When YMg3N3 in P63/mmc is calculated with r2SCAN meta-GGA, the net magnetization is 0.00 Bohr magnetons per atom. We ran r2SCAN meta-GGA on ordered Hf₀.₅Zr₀.₅N in I4₁/amd and found that its net magnetization is 0.00 Bohr magnetons per atom. When AgRh₃Se₈ in R3̄ is calculated with r2SCAN+rVV10, the net magnetization is 0.00 Bohr magnetons per atom. When CaAlGeCl₇ in P3 is calculated with r2SCAN+rVV10, the net magnetization is 0.00 Bohr magnetons per atom. When Ti2O3(TeO3) in P21/c is calculated with r2SCAN+rVV10, the net magnetization is 0.00 Bohr magnetons per atom. When Na₂BaAgCd₂P₃ in C222₁ is calculated with r2SCAN meta-GGA, the net magnetization is 0.00 Bohr magnetons per atom. When ZnHfN₂ in P3m1 is calculated with HSE06 hybrid DFT, the net magnetization is 0.00 Bohr magnetons per atom. We ran HSE06 hybrid DFT on LiTiPtGa in P63mc and found that its net magnetization is 0.00 Bohr magnetons per atom. When BaNbO₃ in P23 is calculated with r2SCAN meta-GGA (remark: the magnetic order is undecided), the net magnetization is 0.03 Bohr magnetons per atom. When RuZn₅ in P6̄2m is calculated with DFT (PBEsol), the net magnetization is 0.00 Bohr magnetons per atom. When Ge₂SbO₆ in P4₂/mnm is calculated with r2SCAN+rVV10, the net magnetization is 0.00 Bohr magnetons per atom. We ran r2SCAN+rVV10 on GeIrSe in P21/c and found that its net magnetization is 0.00 Bohr magnetons per atom. When Sr₂Rh₃Al₁₀Si₄ in I4/mmm is calculated with r2SCAN meta-GGA, the net magnetization is 0.00 Bohr magnetons per atom. We ran r2SCAN meta-GGA on Na₇Ca₂Pd in Cmcm and found that its net magnetization is 0.00 Bohr magnetons per atom. When ordered Ba₀.₈Sr₀.₂O in Cmcm is calculated with HSE06 hybrid DFT, the net magnetization is 0.00 Bohr magnetons per atom. We ran r2SCAN meta-GGA on Pr₅W₁₀Si₁₀C₃ in Cmmm (remark: 4f moments left out) and found that its net magnetization is 0.00 Bohr magnetons per atom. We ran r2SCAN meta-GGA on NaSr₃Si₄ in Pmm2 and found that its net magnetization is 0.00 Bohr magnetons per atom. We ran r2SCAN+D4 on Bi₂HgTe₄ in R3̄m and found that its net magnetization is 0.00 Bohr magnetons per atom. When CeHfTaO6 in P312 is calculated with HSE06 hybrid DFT (remark: the magnetic order is undecided), the net magnetization is 0.11 Bohr magnetons per atom. We ran r2SCAN+rVV10 on PbPoO3 in Cc and found that its net magnetization is 0.00 Bohr magnetons per atom. When aluminum orthoborate in Cmcm is calculated with r2SCAN meta-GGA, the net magnetization is 0.00 Bohr magnetons per atom. We ran r2SCAN+U on Ca₂VO₄(O₂) in P2₁/c and found that its net magnetization is 0.00 Bohr magnetons per atom. We ran r2SCAN+U on NiPtO₂ in R3̄m and found that its net magnetization is 0.25 Bohr magnetons per atom. When 1T-tantalum diselenide is calculated with vdW-DF-cx, the net magnetization is 0.00 Bohr magnetons per atom. When CdMn7O12 in Im-3 is calculated with r2SCAN+U, the net magnetization is 1.35 Bohr magnetons per atom. We ran DFT (PBEsol) on TaNbO₃F₃ in R3m and found that its net magnetization is 0.00 Bohr magnetons per atom. We ran HSE06 hybrid DFT on CuGaGeSiAs₄ in I4̄ and found that its net magnetization is 0.00 Bohr magnetons per atom. When stishovite (SiO2) in P42/mnm is calculated with r2SCAN+U, the net magnetization is 0.00 Bohr magnetons per atom. We ran r2SCAN+rVV10 on HgTe in Pa-3 and found that its net magnetization is 0.00 Bohr magnetons per atom. We ran r2SCAN meta-GGA on MgTa2S4 in Pnnm and found that its net magnetization is 0.00 Bohr magnetons per atom. We ran r2SCAN+rVV10 on Mg3Si2O5(OH)4 in P31m and found that its net magnetization is 0.00 Bohr magnetons per atom. We ran r2SCAN+rVV10 on GeSbSe in C2/m and found that its net magnetization is 0.00 Bohr magnetons per atom.